Simulation summary

| formula | space group | case | functional | magnetic moment per atom [Bohr magnetons per atom] |
|---|---|---|---|---|
| LiBiV2O7 | P2_1 | - | r2SCAN meta-GGA | 0.00 |
| InFeSeTe | P3m1 | - | DFT-LDA | 0.51 |
| V2Cr2TlO10 | C2/m | - | r2SCAN meta-GGA | 0.20 |
| Fe2Co3Ni3 | P-4m2 | under biaxial strain of -2.4% in the (001) plane | DFT (PBEsol) | 1.49 |